{"formula": "Ta4Co3Ir3Al6", "sg": "Fmm2", "xc": "SOGGA", "remark": "doubtful: it includes the strain energy of another functional's geometry", "E_mix (ref. Ta2Co3Al3 and Ta2Ir3Al3, both P-4m2) [meV atom⁻¹]": 1.588}